DFT results

Crystal	Space group	System	Method	Remark	Result
β-Si3N4(0001) with 6.0 NH2/nm² and 6.0 NH/nm²	-	band of the twist of NH2 bonded to two Si (mixed with the Mo-N stretch of N bonded to Mo and Si; Si-N stretch of N bonded to Mo and Si; the lower in wavenumber of 2 such; one mode per cell) at the reacting site after the step N-MoF5* + NH3 → N-MoF4(NH2)* + HF (earlier: MoF6 binds at N-H and loses F as HF; one surface proton had also moved), 1.5 nm² cell	GGA-PBEsol	such values missed their lab check in r2SCAN+rVV10; the product may have lower forms	harmonic wavenumber 1061 cm-1
monoclinic HfO2	P21/c	Si on Hf's site next to Ti on Hf's site, charge 0, C1 symmetry, local vibrational mode: the highest of 2, mainly a stretch of O-Si	RPBE at r²SCAN's lattice	its lab check passed, but had no case like this	harmonic wavenumber 905 cm-1
α-cristobalite SiO2(101) surface with 4.9 single silanol groups per nm²	-	band of the rock of CH3 bonded to C (mixed with the skeletal bend at C bonded to three C and N; the 4th highest in wavenumber of 4 such; one mode per cell) at the reacting site after the step O-H* + Mo(NtBu)2(NMe2)2 → O-Mo(NtBu)2(NMe2)* + HNMe2, 1.6 nm² cell	rev-vdW-DF2	such values missed their lab check in r2SCAN+rVV10; the product may have lower forms; less sure, as it couples to atoms that were held	harmonic wavenumber 551 cm-1
p(2×2) asymmetric-dimer phase of bare Si(100)	-	band of the wag of CH2 bonded to C and N (mixed with the umbrella of CH3 bonded to C; 3 modes per cell) at the reacting site after the step Hf(NEtMe)4 → Hf(NEtMe)3* + NEtMe*, 1.2 nm² cell	GGA-PBEsol	the product may have lower forms	harmonic wavenumber (intensity-weighted mean) 1317 cm-1
wurtzite ZnO	P63mc, #186	complex formed by a H interstitial defect and a Cu-on-Zn substitution (H_{i}–Cu_{Zn}), charge 0, Cs symmetry, local vibrational mode: the highest of 4, mainly a stretch of O-H	RPBE at r²SCAN's lattice	-	harmonic wavenumber 3237 cm-1
4H-SiC	-	complex formed by an O-on-C substitution and antisite C on the Si sublattice (OC–CSi), 4H polytype, charge +2, Cs symmetry, local vibrational mode: the highest of 2	r²SCAN	-	harmonic wavenumber 1014 cm-1; harmonic wavenumber (¹³C in place of ¹²C at the defect's C) 994 cm-1
α-Al2O3	R-3c	C on Al's site next to C on Al's site, charge +2, Ci symmetry, local vibrational mode: the 2nd highest of 6, shared by the defect's C and C	RPBE at r²SCAN's lattice	its lab check passed, but had no case like this	harmonic wavenumber 1469 cm-1
zircon-type HfSiO4	-	complex formed by an O vacancy defect and antisite Si on the Hf sublattice (VO–SiHf), charge +2, Cs symmetry, local vibrational mode: the 2nd highest of 5, mostly of atoms other than the defect's Si, in a phonon gap	RPBE at r²SCAN's lattice	its lab check passed, but had no case like this	harmonic wavenumber (96-site cell) 830 cm-1